First-principles data

[r²SCAN] VWCo2Sb2 (P-4m2): formation energy = 0.07 eV/atom
[MACE-MPA-0 (machine-learned potential)] Y4CNO2 (I4/mmm): formation energy = -2.12 eV/atom
[SG4] Na2Li2SrP2 (R-3m): formation energy = -0.63 eV/atom
[PET-OMat-S (machine-learned potential)] MoTa3Nb2C3 (P3m1): formation energy = -0.52 eV/atom
[HSE] HfAs2 (P4/nmm): formation energy = -0.85 eV/atom
[SOGGA] Au2CuSb2Sn (R3m) (remark: doubtful: it includes the strain energy of another functional's geometry): formation energy = 0.01 eV/atom
[PET-MAD-S 1.6 (machine-learned potential)] HfPtSi (F-43m): formation energy = -1.09 eV/atom
[LAK] AuSbSe2 (R-3m): formation energy = 0.01 eV/atom
[revTPSS] La2ScZrP4 (P2/m) (remark: doubtful: it includes the strain energy of another functional's geometry): formation energy = -1.54 eV/atom
[PET-OMat-S (machine-learned potential)] NbIr4 (I4/m): formation energy = -0.33 eV/atom
[SevenNet-l3i5 (machine-learned potential)] Ti2NbRh3 (P4/mmm): formation energy = -0.65 eV/atom
[LDA] SrCaAl2Si2O8F2 (C2) (remark: doubtful: it includes the strain energy of another functional's geometry): formation energy = -3.46 eV/atom
[r²SCAN] Ba3ZnN2O (P4/mmm): formation energy = -1.22 eV/atom
[LDA] Rb2InScS4 (P-3m1): formation energy = -1.46 eV/atom
[GGA-PBEsol] CaCu2Si2N (I4/mmm): formation energy = -0.52 eV/atom
[WC] Ba2CuO2F2 (I4/mmm): formation energy = -2.79 eV/atom
[LDA] InGeTe (R-3m): formation energy = -0.17 eV/atom
[mBEEF] Rh4CuAl5 (P4/mmm) (remark: doubtful: it includes the strain energy of another functional's geometry): formation energy = -1.11 eV/atom
[MACE-MPA-0 (machine-learned potential)] LaAgGaIn (F-43m): formation energy = -0.42 eV/atom
[PET-OMAD-S+D3(BJ) (machine-learned potential)] ordered InTe0.5Se0.5 (P-6m2): formation energy = -0.30 eV/atom
[optB88-vdW] Cs2HfCl4Br2 (C2/m): formation energy = -2.27 eV/atom
[r²SCAN] CdYAuGa (F-43m): formation energy = -0.57 eV/atom
[r²SCAN] KRb2BiF6 (R3): formation energy = -2.83 eV/atom
[GGA-PBEsol] SrAl2Bi2 (P63/mmc): formation energy = -0.25 eV/atom